Relaxed structures from a DFT study of these cases:
- a Si vacancy with added H near the interface of Si4O5N2 on Si(001)
- a Si vacancy near the interface of Si4O5N2 on Si(001)

They can include metastable forms and reference structures, such as a clean host or a free molecule. Learned potentials proposed many of the starting structures, and made any amorphous part.

A periodic cell (H7N22O54Si153, charge +1), relaxed in r2SCAN:
236
Lattice="11.5491 0 0 0 11.5491 0 -0.5436 -0.5228 28.8671" pbc="T T T"
O 10.918 7.28 0.105
O 3.313 11.334 0.334
O 0.412 11.364 0.317
Si 9.309 3.832 0.529
Si 10.316 11.411 0.507
O 5.159 6.038 0.604
Si 4.956 11.256 0.622
Si 2.194 3.582 0.677
Si 4.587 7.55 0.661
Si 5.178 3.291 0.824
Si 9.488 7.447 0.965
Si 2.288 7.611 1.028
Si 1.861 11.369 1.136
Si 9.578 1.795 1.809
O 5.565 8.087 1.852
Si 5.486 5.241 2.04
Si 1.818 5.55 2.047
Si 9.577 9.573 1.962
Si 5.494 1.468 2.139
Si 9.413 5.516 2.196
Si 1.859 1.844 2.256
Si 5.554 9.679 2.293
Si 1.844 9.445 2.403
Si 7.598 1.739 3.267
Si 11.367 1.877 3.419
Si 7.423 5.612 3.403
Si 11.419 5.578 3.431
Si 7.64 9.667 3.397
Si 3.678 5.581 3.527
Si 11.358 9.473 3.527
Si 3.721 1.741 3.654
Si 3.719 9.595 3.764
Si 7.521 3.67 4.745
Si 7.525 7.62 4.704
Si 11.383 -0.078 4.799
Si 7.606 -0.044 4.832
Si 11.378 7.516 4.821
Si 3.727 3.707 4.94
Si 11.397 3.724 4.869
Si 3.728 7.537 4.893
Si 3.676 -0.074 5.091
Si 9.431 7.559 6.143
Si 9.499 -0.075 6.214
Si 5.676 3.704 6.244
Si 9.437 3.729 6.179
Si 1.758 7.561 6.197
Si 5.674 7.583 6.201
Si 1.687 -0.081 6.278
Si 5.697 -0.081 6.269
Si 1.764 3.713 6.251
Si 1.73 9.5 7.549
Si 9.476 9.502 7.522
Si 1.745 1.819 7.639
Si 9.488 1.828 7.599
Si 1.769 5.661 7.594
Si 5.681 5.661 7.582
Si 9.451 5.663 7.554
Si 5.657 9.506 7.581
Si 5.674 1.817 7.659
Si -0.169 5.677 8.948
Si 3.72 5.675 8.935
Si -0.168 9.517 8.925
Si 3.672 9.531 8.881
Si 7.585 9.518 8.94
Si -0.16 1.828 8.999
Si 3.696 1.809 8.958
Si 7.601 1.822 9.019
Si 7.575 5.676 8.975
Si -0.151 -0.128 10.331
Si 3.671 -0.133 10.293
Si 3.701 3.74 10.305
Si -0.144 3.758 10.333
Si -0.147 7.626 10.306
Si 3.68 7.638 10.272
Si 7.599 7.613 10.325
Si 7.589 -0.14 10.355
Si 7.616 3.773 10.357
Si 5.593 -0.116 11.638
Si 5.642 3.728 11.636
Si 5.615 7.701 11.608
Si 1.775 -0.122 11.709
Si 9.511 -0.132 11.744
Si 1.778 3.745 11.696
Si 9.533 3.776 11.75
Si 1.772 7.615 11.69
Si 9.521 7.644 11.716
Si 5.635 5.741 12.841
Si 5.598 1.787 12.996
Si 1.779 5.683 13.049
Si 1.743 1.813 13.069
Si 9.461 1.815 13.067
Si 9.678 5.747 13.079
Si 1.8 9.511 13.113
Si 5.681 9.568 13.079
Si 9.527 9.509 13.176
Si 7.585 5.808 14.079
Si 3.757 5.713 14.31
Si 7.494 1.738 14.38
Si -0.194 1.788 14.446
Si 3.701 1.861 14.383
Si 3.746 9.579 14.481
Si 7.571 9.673 14.536
Si 0.006 5.694 14.645
Si -0.078 9.466 14.571
Si 7.317 3.865 15.277
Si 7.527 7.598 15.586
Si 3.641 3.819 15.712
Si 4.038 7.585 15.677
Si -0.223 -0.129 15.833
Si 3.738 -0.015 15.785
Si -0.274 3.631 15.896
Si 7.609 0.015 16.078
Si 0.084 7.697 16.17
Si 9.022 3.856 16.761
Si 5.618 4.425 16.808
Si 9.45 7.137 16.856
Si 1.739 0.25 16.966
H 1.761 1.742 16.958
Si 5.804 6.761 16.98
Si 1.73 4.128 17.072
Si 5.548 -0.014 17.291
H 1.666 5.605 17.29
N 9.155 5.458 17.369
Si 9.635 -0.075 17.524
O 0.986 8.086 17.576
O 8.26 2.771 17.81
O 5.28 10.095 18.09
O 5.998 3.933 18.356
N 5.6 1.32 18.456
O 2.117 3.494 18.524
O 6.221 6.963 18.531
N 9.707 7.566 18.528
O 9.415 10.156 18.456
O 10.151 1.07 18.597
Si 6.854 2.577 18.638
Si 9.547 5.912 18.948
Si 1.509 8.39 19.141
O 3.15 8.674 19.073
Si 1.76 -0.054 19.275
O 10.927 5.193 19.387
Si 4.261 9.856 19.364
Si 9.306 8.9 19.49
N 3.472 -0.157 19.572
Si 4.478 1.245 19.821
N 0.999 9.973 19.806
N 0.98 1.448 19.948
Si 7.05 7.005 19.933
Si 1.903 2.97 20.036
N 7.712 8.604 20.038
Si 10.809 1.285 20.087
O 7.344 2.278 20.138
N 8.347 5.822 20.126
O 1.124 7.065 20.105
N 3.436 2.451 20.623
Si 0.336 5.656 20.618
O 5.232 9.529 20.63
O 1.292 4.309 20.847
O 10.3 9.004 20.81
O 7.411 11.17 20.754
O 10.099 2.474 20.929
O 10.561 -0.038 20.973
H 6.027 6.782 20.952
Si 6.825 9.678 21.013
Si -0.121 10.152 21.126
Si 6.985 1.117 21.244
N 5.307 1.065 21.368
Si 8.956 5.609 21.723
N 10.719 5.875 21.929
H 2.858 0.448 22.119
Si 3.831 1.543 22.11
O 8.573 4.128 22.247
Si 9.193 2.637 22.289
O 7.961 1.575 22.45
O 8.056 6.707 22.51
O 7.097 9.244 22.563
O 0.664 10.305 22.555
Si 7.15 7.792 23.293
O 5.587 7.33 23.374
O 10.108 2.449 23.593
H 1.289 4.799 23.649
Si 10.942 6.174 23.635
O 3.91 2.017 23.664
O 10.767 7.761 23.98
Si 1.025 10.842 24.085
H 7.025 4.388 24.308
N 0.832 5.47 24.253
O 3.204 8.069 24.331
O 2.511 -0.103 24.388
O 9.621 5.556 24.382
O 0.021 0.496 24.471
Si 4.674 7.482 24.7
Si 3.566 1.011 24.939
Si 10.508 1.624 24.919
N 7.803 7.753 24.878
N 7.081 4.956 25.142
N 0.863 9.456 25.073
Si 8.363 6.088 25.27
Si 10.886 8.736 25.281
O 4.917 0.262 25.423
O 4.561 6.013 25.412
O 9.771 9.892 25.415
Si 2.172 8.477 25.535
O 9.247 0.899 25.632
N 5.356 8.616 25.807
Si 1.326 5.524 25.917
O -0.434 2.697 25.956
Si 7.04 8.83 26.01
N 7.269 10.552 26.022
O 3.021 1.915 26.164
Si 5.719 5.133 26.168
O 1.798 7.044 26.203
Si 8.904 10.992 26.249
O 2.446 4.431 26.346
O 10.88 7.87 26.641
Si 5.934 -0.081 26.656
O 2.929 9.354 26.655
N 5.083 3.659 26.79
N 8.854 6.147 26.895
Si 3.386 3.278 27.006
N -0.021 5.215 26.952
Si 4.435 9.102 27.163
O 6.492 1.296 27.312
Si -0.396 3.573 27.311
O 6.288 6.017 27.417
Si 10.448 6.482 27.368
O 7.448 8.37 27.522
O 9.234 10.968 27.843
Si 6.061 2.747 27.932
Si 7.625 6.787 27.918
N 5.087 10.539 27.874
O 9.822 3.528 28.195
O 4.386 7.898 28.226
O 0.681 2.847 28.261
O 7.391 3.456 28.521
H 1.208 7.325 28.544
N 3.173 3.009 28.73

A periodic cell (H7N22O54Si153, charge +3), relaxed in r2SCAN:
236
Lattice="11.5491 0 0 0 11.5491 0 -0.5436 -0.5228 28.8671" pbc="T T T"
O 10.911 7.283 0.109
O 0.406 11.356 0.338
O 3.31 11.333 0.362
Si 9.298 3.832 0.518
Si 10.307 11.414 0.501
O 5.154 6.032 0.607
Si 4.957 11.268 0.617
Si 2.182 3.574 0.669
Si 4.589 7.549 0.655
Si 5.166 3.283 0.811
Si 9.479 7.446 0.962
Si 2.288 7.603 1.023
Si 1.853 11.366 1.145
Si 9.572 1.798 1.815
O 5.577 8.092 1.837
Si 5.484 5.235 2.037
Si 9.563 9.569 1.967
Si 1.815 5.543 2.056
Si 5.5 1.474 2.15
Si 9.412 5.513 2.195
Si 1.85 1.847 2.276
Si 5.556 9.673 2.305
Si 1.836 9.424 2.414
Si 7.602 1.736 3.274
Si 11.357 1.875 3.424
Si 7.424 5.602 3.4
Si 11.414 5.57 3.427
Si 7.638 9.667 3.409
Si 3.675 5.565 3.525
Si 11.344 9.48 3.524
Si 3.721 1.732 3.655
Si 3.708 9.585 3.766
Si 7.529 7.611 4.703
Si 11.383 -0.084 4.812
Si 7.611 -0.048 4.844
Si 7.525 3.668 4.751
Si 11.386 7.51 4.819
Si 3.731 3.698 4.949
Si 11.397 3.723 4.879
Si 3.736 7.518 4.894
Si 3.684 -0.09 5.099
Si 9.433 7.557 6.138
Si 9.498 -0.076 6.227
Si 5.682 3.696 6.247
Si 9.44 3.727 6.183
Si 1.762 7.558 6.192
Si 5.68 7.575 6.199
Si 1.688 -0.084 6.282
Si 5.703 -0.088 6.277
Si 1.768 3.708 6.253
Si 1.75 9.492 7.549
Si 9.489 9.492 7.523
Si 1.758 1.815 7.643
Si 9.498 1.829 7.606
Si 1.783 5.656 7.592
Si 5.688 5.655 7.581
Si 9.463 5.662 7.553
Si 5.67 9.494 7.582
Si 5.684 1.811 7.661
Si -0.158 5.679 8.943
Si 3.731 5.673 8.935
Si -0.156 9.508 8.922
Si 3.686 9.518 8.884
Si 7.593 9.501 8.941
Si -0.149 1.826 9
Si 3.71 1.805 8.959
Si 7.61 1.824 9.018
Si 7.584 5.677 8.973
Si -0.124 -0.136 10.322
Si 3.698 -0.14 10.286
Si 7.608 -0.147 10.335
Si 3.721 3.738 10.302
Si -0.126 3.76 10.327
Si -0.122 7.618 10.307
Si 3.7 7.629 10.279
Si 7.609 7.601 10.336
Si 7.622 3.773 10.353
Si 5.624 -0.137 11.623
Si 5.653 3.751 11.646
Si 5.625 7.686 11.629
Si 1.802 -0.145 11.698
Si 9.529 -0.145 11.719
Si 1.797 3.749 11.687
Si 9.544 3.784 11.738
Si 1.791 7.605 11.7
Si 9.54 7.636 11.716
Si 5.604 5.74 12.896
Si 1.772 1.804 13.034
Si 5.638 1.777 12.956
Si 9.468 1.805 13.028
Si 1.813 5.668 13.058
Si 9.682 5.739 13.083
Si 1.859 9.504 13.121
Si 5.691 9.569 13.081
Si 9.549 9.51 13.165
Si 7.588 5.834 14.088
Si 3.739 1.842 14.331
Si 7.517 1.749 14.362
Si -0.177 1.775 14.39
Si 3.74 5.758 14.392
Si -0.041 9.454 14.544
Si 3.797 9.482 14.506
Si 7.593 9.669 14.522
Si 0.039 5.688 14.636
Si 7.323 3.874 15.26
Si 7.569 7.615 15.611
Si 3.773 -0.04 15.73
Si 3.717 3.779 15.694
Si -0.231 -0.129 15.808
Si 11.23 3.616 15.846
Si 3.815 7.561 15.897
Si 7.627 0.024 16.048
Si 0.095 7.677 16.138
Si 9.007 3.863 16.762
Si 5.655 4.459 16.821
Si 9.481 7.142 16.845
Si 1.76 0.148 16.919
H 1.807 1.761 16.931
Si 1.755 3.424 16.942
Si 5.809 6.81 16.926
Si 5.567 0.03 17.255
N 9.18 5.458 17.362
Si 9.627 -0.068 17.511
O 0.941 8.079 17.604
O 8.274 2.773 17.812
H 3.461 8.188 18.091
O 5.312 10.133 18.084
N 5.596 1.353 18.435
O 6.029 3.963 18.369
O 2.02 3.636 18.522
O 6.181 6.981 18.516
N 9.716 7.571 18.527
O 9.421 10.166 18.451
O 10.16 1.08 18.573
Si 6.868 2.596 18.638
Si 9.543 5.918 18.946
O 3.166 8.678 18.941
Si 1.362 8.381 19.154
Si 1.765 -0.03 19.267
O 10.927 5.204 19.392
Si 4.337 9.953 19.368
Si 9.297 8.903 19.477
N 3.475 -0.129 19.559
Si 4.488 1.296 19.805
N 1.039 9.974 19.822
N 0.986 1.474 19.894
Si 7.03 7.005 19.906
Si 1.89 3.011 20.034
N 7.705 8.608 20.027
Si 10.803 1.304 20.063
O 7.355 2.269 20.13
N 8.334 5.828 20.113
O 1.111 7.076 20.134
N 3.43 2.486 20.588
Si 0.305 5.648 20.646
O 5.224 9.531 20.638
O 10.314 9.017 20.787
O 7.392 11.17 20.757
O 10.586 -0.024 20.946
O 10.104 2.482 20.92
O 1.283 4.319 20.872
H 6.016 6.793 20.939
Si 6.838 9.671 21.026
Si -0.121 10.162 21.14
Si 6.984 1.124 21.244
N 5.298 1.098 21.348
Si 8.932 5.612 21.718
N 10.696 5.878 21.937
H 2.832 0.493 22.084
Si 3.822 1.572 22.097
O 8.561 4.125 22.232
Si 9.193 2.642 22.285
O 7.965 1.572 22.445
O 8.036 6.708 22.505
O 7.095 9.241 22.569
O 0.666 10.31 22.554
Si 7.136 7.785 23.302
O 5.571 7.337 23.372
O 10.112 2.455 23.584
Si 10.926 6.174 23.647
O 3.907 2.025 23.652
H 1.233 4.752 23.673
O 10.759 7.761 23.984
Si 1.021 10.847 24.093
H 7.014 4.379 24.318
N 0.819 5.47 24.254
O 3.192 8.077 24.331
O 2.511 -0.097 24.368
O 9.602 5.553 24.382
O 0.015 0.501 24.462
Si 4.66 7.487 24.701
Si 3.562 1.015 24.93
Si 10.504 1.629 24.915
N 7.79 7.75 24.883
N 7.067 4.955 25.146
N 0.853 9.462 25.074
Si 8.349 6.084 25.277
Si 10.875 8.739 25.285
O 4.912 0.268 25.417
O 4.547 6.019 25.414
O 9.761 9.897 25.41
Si 2.161 8.481 25.537
O 9.241 0.906 25.625
N 5.346 8.622 25.806
O -0.432 2.701 25.949
Si 1.313 5.527 25.919
Si 7.031 8.832 26.014
N 7.263 10.554 26.024
O 3.01 1.917 26.152
Si 5.704 5.139 26.168
O 1.782 7.048 26.202
Si 8.898 10.999 26.243
O 2.432 4.433 26.352
O 10.867 7.875 26.645
Si 5.929 -0.077 26.65
O 2.916 9.359 26.659
N 5.07 3.662 26.789
N 8.842 6.146 26.901
Si 3.374 3.277 26.995
N -0.032 5.218 26.958
Si 4.423 9.107 27.159
O 6.49 1.299 27.308
Si -0.409 3.574 27.305
O 6.274 6.02 27.421
Si 10.437 6.486 27.37
O 7.436 8.373 27.527
O 9.237 10.976 27.838
Si 6.052 2.749 27.922
Si 7.612 6.789 27.918
N 5.076 10.546 27.872
O 9.8 3.515 28.176
O 4.374 7.906 28.227
O 0.657 2.844 28.269
O 7.37 3.462 28.533
H 1.199 7.319 28.544
N 3.159 2.996 28.727

A periodic cell (H7N22O54Si153, net moment 1 μB), relaxed in r2SCAN:
236
Lattice="11.5491 0 0 0 11.5491 0 -0.5436 -0.5228 28.8671" pbc="T T T"
O 10.912 7.283 0.125
O 0.404 11.349 0.307
O 3.308 11.32 0.33
Si 10.308 11.407 0.506
Si 9.301 3.831 0.551
O 5.154 6.023 0.597
Si 4.951 11.249 0.627
Si 2.19 3.564 0.667
Si 4.58 7.536 0.655
Si 5.18 3.282 0.826
Si 9.478 7.441 0.983
Si 2.282 7.588 1.024
Si 1.853 11.352 1.13
Si 9.572 1.784 1.813
O 5.569 8.073 1.835
Si 5.479 5.231 2.039
Si 1.808 5.527 2.038
Si 9.568 9.567 1.965
Si 5.491 1.457 2.137
Si 1.851 1.827 2.245
Si 9.398 5.509 2.212
Si 5.549 9.663 2.289
Si 1.833 9.424 2.39
Si 7.594 1.719 3.269
Si 11.364 1.855 3.42
Si 7.409 5.595 3.412
Si 11.414 5.556 3.432
Si 7.631 9.648 3.398
Si 3.667 5.557 3.519
Si 11.353 9.451 3.523
Si 3.712 1.72 3.646
Si 3.708 9.566 3.75
Si 7.514 3.648 4.746
Si 7.517 7.601 4.708
Si 7.599 -0.068 4.831
Si 11.374 7.493 4.819
Si 11.38 11.445 4.795
Si 3.721 3.684 4.934
Si 11.395 3.701 4.867
Si 3.719 7.512 4.885
Si 3.665 11.445 5.072
Si 9.428 7.528 6.141
Si 9.496 -0.107 6.207
Si 5.667 3.671 6.242
Si 9.435 3.702 6.175
Si 1.754 7.531 6.195
Si 5.662 7.553 6.197
Si 1.763 3.683 6.25
Si 1.687 11.434 6.27
Si 5.681 11.429 6.253
Si 1.731 9.469 7.548
Si 9.473 9.47 7.518
Si 1.745 1.783 7.631
Si 5.656 1.772 7.638
Si 9.482 1.795 7.585
Si 1.765 5.63 7.593
Si 5.674 5.631 7.577
Si 9.444 5.633 7.553
Si 5.648 9.473 7.575
Si 3.717 5.641 8.936
Si 11.377 5.642 8.945
Si -0.166 9.478 8.92
Si 3.671 9.49 8.887
Si 7.578 9.47 8.928
Si -0.161 1.785 8.982
Si 3.693 1.766 8.957
Si 7.585 1.767 8.981
Si 7.567 5.638 8.97
Si -0.146 -0.166 10.323
Si 3.678 -0.173 10.3
Si 7.588 -0.18 10.329
Si -0.155 3.708 10.314
Si 3.693 3.701 10.301
Si 7.58 3.704 10.31
Si -0.147 7.591 10.307
Si 3.681 7.599 10.286
Si 7.587 7.575 10.327
Si 5.616 -0.175 11.632
Si 5.638 3.697 11.63
Si 5.616 7.651 11.626
Si 1.779 -0.182 11.713
Si 9.51 -0.199 11.723
Si 1.767 3.715 11.683
Si 9.491 3.702 11.68
Si 1.77 7.571 11.7
Si 9.517 7.59 11.703
Si 5.594 5.688 12.876
Si 5.619 1.74 12.972
Si 1.751 1.775 13.044
Si 9.45 1.757 13.025
Si 9.646 5.64 12.991
Si 1.732 5.631 13.058
Si 1.806 9.465 13.14
Si 5.678 9.534 13.097
Si 9.551 9.464 13.176
Si 7.594 5.777 14.048
Si 3.718 5.689 14.309
Si -0.198 1.743 14.4
Si 7.505 1.707 14.373
Si 3.72 1.81 14.354
Si 3.774 9.486 14.49
Si 7.599 9.615 14.53
Si -0.082 5.727 14.585
Si -0.066 9.342 14.599
Si 7.34 3.841 15.259
Si 7.657 7.544 15.6
Si 3.712 3.77 15.692
Si -0.225 -0.18 15.804
Si 3.752 -0.064 15.772
Si 11.222 3.632 15.796
Si 3.936 7.512 15.801
Si 7.615 -0.021 16.062
Si 0.231 7.621 16.263
H 2.788 7.387 16.726
Si 9.03 3.854 16.762
Si 5.671 4.449 16.803
Si 9.593 7.119 16.828
H 1.772 1.766 16.919
Si 1.731 3.449 16.926
Si 5.893 6.797 16.92
Si 1.738 0.141 16.962
Si 5.559 -0.018 17.295
N 9.206 5.439 17.381
Si 9.643 -0.071 17.508
O 8.282 2.763 17.811
O 0.95 8.24 17.752
O 5.288 10.12 18.144
N 5.61 1.343 18.442
O 6.03 3.952 18.359
O 2.003 3.652 18.514
O 6.219 6.968 18.518
N 9.675 7.577 18.529
O 9.414 10.186 18.471
O 10.176 1.082 18.577
Si 6.873 2.589 18.628
Si 9.546 5.934 18.954
O 3.168 8.72 19.208
Si 1.769 0 19.318
Si 1.524 8.462 19.261
O 10.945 5.257 19.42
Si 4.276 9.902 19.423
Si 9.301 8.913 19.48
N 3.48 -0.1 19.583
Si 4.489 1.299 19.801
N 0.981 1.519 19.928
Si 7.046 7.025 19.91
N 1.025 10.059 19.902
Si 1.89 3.047 20.034
N 7.708 8.628 20.049
Si 10.802 1.334 20.069
O 7.358 2.289 20.132
N 8.344 5.838 20.136
O 1.141 7.127 20.224
N 3.437 2.518 20.585
Si 0.339 5.714 20.657
O 5.242 9.595 20.697
O 7.418 -0.353 20.791
O 10.291 9.061 20.81
O 10.09 2.526 20.908
O 1.303 4.361 20.881
H 6.033 6.809 20.945
O 10.557 0.037 20.994
Si 6.843 9.699 21.041
Si 6.985 1.149 21.247
Si -0.15 10.215 21.159
N 5.303 1.129 21.358
Si 8.953 5.631 21.726
N 10.71 5.897 21.959
H 2.824 0.533 22.093
Si 3.823 1.605 22.087
Si 9.196 2.662 22.281
O 8.576 4.151 22.268
O 7.956 1.612 22.456
O 8.059 6.717 22.534
O 7.123 9.262 22.591
O 0.597 10.347 22.609
Si 7.156 7.805 23.306
O 5.59 7.349 23.38
O 10.125 2.441 23.573
O 3.911 2.044 23.654
H 1.293 4.818 23.657
Si 10.937 6.184 23.658
O 10.769 7.769 24.012
Si 1.01 10.869 24.12
H 7.032 4.399 24.314
N 0.83 5.477 24.269
O 3.201 8.077 24.337
O 2.509 -0.082 24.372
O 9.625 5.561 24.413
O 0.031 0.527 24.55
Si 4.673 7.49 24.703
Si 3.566 1.03 24.924
Si 10.486 1.647 24.929
N 7.801 7.758 24.896
N 0.862 9.474 25.097
N 7.083 4.961 25.152
Si 8.362 6.096 25.288
Si 10.885 8.751 25.305
O 4.91 0.273 25.417
O 4.563 6.018 25.41
O 9.77 9.91 25.421
Si 2.171 8.49 25.542
O 9.218 0.914 25.621
N 5.353 8.619 25.814
Si 1.325 5.536 25.93
O 11.053 2.743 25.962
Si 7.035 8.833 26.024
N 7.261 10.555 26.024
O 3.017 1.933 26.149
Si 5.717 5.139 26.172
O 1.793 7.059 26.21
Si 8.893 11.006 26.249
O 2.449 4.447 26.36
Si 5.923 -0.079 26.654
O 10.872 7.892 26.669
O 2.931 9.367 26.657
N 5.083 3.664 26.791
N 8.852 6.156 26.912
Si 3.385 3.284 27.009
N -0.019 5.235 26.97
Si 4.432 9.102 27.17
O 6.483 1.297 27.305
Si -0.402 3.595 27.327
O 6.285 6.023 27.421
Si 10.444 6.497 27.388
O 7.439 8.376 27.537
O 9.226 10.985 27.84
Si 6.062 2.749 27.933
Si 7.62 6.792 27.934
N 5.084 10.539 27.875
O 0.698 2.841 28.228
O 4.37 7.89 28.22
O 9.848 3.563 28.254
O 7.406 3.446 28.501
H 1.211 7.3 28.536
N 3.176 2.996 28.728

A periodic cell (H7N22O54Si153, net moment 1 μB), relaxed in r2SCAN:
236
Lattice="11.5491 0 0 0 11.5491 0 -0.5436 -0.5228 28.8671" pbc="T T T"
O 10.919 7.3 0.146
O 0.398 11.325 0.295
O 3.31 11.303 0.324
Si 10.303 11.411 0.488
Si 2.204 3.549 0.622
Si 9.308 3.845 0.578
O 5.172 6.015 0.588
Si 4.584 7.521 0.649
Si 4.954 11.241 0.627
Si 5.212 3.284 0.811
Si 9.474 7.434 0.989
Si 2.281 7.571 1.007
Si 1.849 11.33 1.115
Si 9.564 1.777 1.805
O 5.556 8.057 1.842
Si 5.479 5.225 2.036
Si 1.79 5.505 2.005
Si 9.548 9.564 1.951
Si 5.487 1.453 2.122
Si 1.837 1.815 2.209
Si 9.369 5.511 2.234
Si 5.535 9.648 2.292
Si 1.819 9.4 2.376
Si 7.584 1.7 3.258
Si 11.356 1.835 3.402
Si 11.402 5.534 3.419
Si 7.386 5.588 3.426
Si 7.617 9.628 3.392
Si 3.644 5.534 3.495
Si 11.335 9.427 3.506
Si 3.693 1.702 3.616
Si 3.687 9.539 3.741
Si 7.494 3.624 4.733
Si 7.492 7.586 4.714
Si 11.35 7.467 4.808
Si 11.359 11.42 4.776
Si 7.58 11.46 4.817
Si 3.693 3.659 4.907
Si 11.375 3.676 4.851
Si 3.692 7.48 4.872
Si 3.637 11.426 5.045
Si 9.403 7.491 6.14
Si 1.739 3.65 6.232
Si 5.636 3.637 6.212
Si 9.413 3.666 6.16
Si 1.728 7.496 6.185
Si 5.632 7.517 6.189
Si 1.662 11.403 6.25
Si 5.652 11.395 6.221
Si 9.473 11.409 6.192
Si 9.409 5.585 7.55
Si 1.701 9.438 7.53
Si 5.607 9.444 7.55
Si 9.439 9.437 7.507
Si 1.714 1.748 7.61
Si 5.619 1.735 7.596
Si 9.451 1.76 7.57
Si 1.735 5.589 7.58
Si 5.639 5.583 7.559
Si 3.668 1.716 8.921
Si 7.533 1.723 8.944
Si 3.686 5.588 8.922
Si 11.346 5.586 8.934
Si 7.53 9.431 8.904
Si 11.35 9.441 8.902
Si 3.637 9.453 8.869
Si 11.357 1.74 8.962
Si 7.521 5.567 8.964
Si 3.672 3.632 10.273
Si 7.512 3.622 10.315
Si -0.184 3.65 10.308
Si -0.186 7.543 10.277
Si 7.514 7.522 10.285
Si 3.644 7.553 10.255
Si -0.181 11.342 10.309
Si 3.647 11.339 10.277
Si 7.524 11.338 10.295
Si 9.447 7.543 11.631
Si 5.561 7.597 11.616
Si 5.569 11.334 11.627
Si 1.759 3.61 11.654
Si 5.57 3.615 11.663
Si 9.441 3.587 11.654
Si 1.734 7.516 11.663
Si 1.754 11.327 11.688
Si 9.443 11.331 11.669
Si 5.498 5.636 12.872
Si 9.481 5.565 12.877
Si 5.539 1.654 13.031
Si 1.735 5.543 12.975
Si 1.737 1.696 13.071
Si 9.437 1.672 13.068
Si 1.789 9.417 13.091
Si 9.422 9.435 13.065
Si 5.613 9.486 13.08
Si 7.493 5.752 14.042
Si -0.206 5.403 14.299
Si 7.463 1.685 14.38
Si 3.642 5.616 14.354
Si -0.188 9.362 14.391
Si -0.185 1.606 14.46
Si 3.65 1.665 14.47
Si 3.729 9.429 14.507
Si 7.529 9.612 14.509
Si 7.307 3.828 15.27
Si -0.142 7.336 15.566
Si 7.512 7.54 15.578
Si 3.66 3.689 15.716
Si 11.229 3.529 15.81
Si 3.831 7.46 15.81
Si 3.611 -0.239 15.941
Si -0.188 11.206 15.863
Si 7.585 -0.023 16.067
H 1.045 7.193 16.453
Si 9.035 3.857 16.736
Si 5.622 4.426 16.807
Si 9.458 7.108 16.778
Si 1.737 3.243 16.983
Si 5.785 6.777 16.952
H 1.778 1.739 17.059
Si 5.542 -0.033 17.333
Si 1.63 10.731 17.272
N 9.207 5.443 17.378
Si 9.653 -0.043 17.485
O 8.299 2.76 17.777
O 1.482 9.113 17.861
O 5.383 10.149 18.279
N 5.638 1.38 18.429
O 6.053 3.974 18.36
N 9.747 7.638 18.435
O 10.24 1.128 18.52
O 1.995 3.76 18.523
O 6.263 6.992 18.509
O 9.427 10.248 18.484
Si 6.902 2.611 18.609
Si 9.616 5.992 18.92
Si 1.82 0.069 19.441
O 11.018 5.346 19.398
Si 9.356 8.953 19.448
Si 1.735 8.706 19.46
N 3.551 -0.015 19.628
O 3.373 8.753 19.569
Si 4.406 10.005 19.592
Si 4.54 1.392 19.804
N 1.029 1.609 19.939
Si 7.092 7.083 19.903
Si 10.847 1.397 20.022
Si 1.938 3.149 20.032
N 7.766 8.682 20.043
O 7.415 2.339 20.108
N 8.428 5.932 20.12
O 1.182 7.259 20.109
N 1.193 10.169 20.245
N 3.484 2.605 20.593
Si 0.416 5.828 20.622
O 7.543 -0.269 20.835
O 10.344 9.119 20.779
O 10.566 0.106 20.947
O 10.135 2.592 20.862
O 1.382 4.49 20.883
H 6.09 6.86 20.945
O 5.379 9.754 20.862
Si 6.99 9.779 21.094
Si 7.05 1.227 21.251
Si -0.163 10.3 21.262
N 5.368 1.227 21.355
Si 9.04 5.711 21.708
N 10.794 6.004 21.94
H 2.883 0.6 22.093
Si 3.88 1.675 22.089
Si 9.278 2.723 22.258
O 8.696 4.226 22.253
O 8.003 1.724 22.459
O 8.119 6.758 22.533
O 7.31 9.319 22.628
O 0.389 10.471 22.784
Si 7.242 7.854 23.319
O 5.657 7.451 23.365
O 10.22 2.43 23.532
H 1.389 4.906 23.649
O 3.967 2.081 23.666
Si 11.001 6.236 23.656
O 10.832 7.814 24.035
Si 0.991 10.95 24.233
H 7.095 4.416 24.289
N 0.878 5.51 24.279
O 3.24 8.109 24.34
O 2.518 -0.035 24.361
O 9.689 5.603 24.403
Si 4.721 7.525 24.683
O 0.096 0.626 24.779
Si 3.592 1.058 24.92
N 7.857 7.771 24.915
Si 10.47 1.709 24.957
N 7.141 4.97 25.133
N 0.898 9.519 25.162
O 4.622 6.029 25.348
Si 8.418 6.107 25.285
Si 10.92 8.79 25.333
O 4.916 0.273 25.425
O 9.803 9.95 25.419
O 9.177 0.946 25.57
Si 2.214 8.526 25.552
N 5.395 8.618 25.828
Si 1.364 5.573 25.942
O 10.893 2.863 25.989
Si 7.076 8.838 26.037
N 7.277 10.559 26.024
O 3.04 1.965 26.139
Si 5.76 5.149 26.136
O 1.831 7.097 26.219
Si 8.901 11.04 26.229
O 2.496 4.49 26.365
Si 5.936 -0.079 26.656
O 10.882 7.933 26.699
O 2.984 9.395 26.664
N 5.119 3.681 26.774
N 8.891 6.154 26.916
Si 3.419 3.309 26.999
N 0.027 5.283 26.992
Si 4.474 9.098 27.181
O 6.495 1.3 27.298
Si -0.393 3.656 27.358
O 6.312 6.033 27.394
Si 10.473 6.529 27.407
O 7.478 8.379 27.55
O 9.238 11.04 27.821
Si 6.1 2.763 27.912
Si 7.647 6.787 27.926
N 5.118 10.535 27.89
O 0.75 2.838 28.147
O 4.391 7.88 28.222
O 7.476 3.437 28.436
O 9.951 3.666 28.408
H 1.221 7.301 28.52
N 3.208 3.001 28.715
